Simulation summary

MgAuSb (space group F-43m) by DFT (r2SCAN) -> D$_{calc}$ 8.38 g/cc, energy above the lowest-energy combination of other phases -75 meV/atom, cohesive energy per atom 3.04 eV per atom, electronic density of states at the Fermi level N(E$_F$) 0.13 per eV per atom
Ca$_4$NF$_5$ (space group Immm, no. 71) by hybrid DFT (HSE06) -> calculated E$_g$ (direct) 3.60 eV
La2In2I (space group P63/mmc), wavelength: 633, thickness: 10 by r²SCAN+rVV10, from the optical spectrum -> plasma frequency of the conduction electrons 2.81 eV
RbLiS (space group P4/nmm) by DFT-LDA -> TD-DFT optical penetration depth δ$_p$ at λ = 30.4 nm 62.6 nm, TD-DFT optical penetration depth δ$_p$ at λ = 58.4 nm 13.3 nm, TDDFT reflectance at 30.4 nm 0.35 %, TDDFT reflectance at 58.4 nm 3.9 %, α⁻¹(30.4 nm)/α⁻¹(58.4 nm) 4.7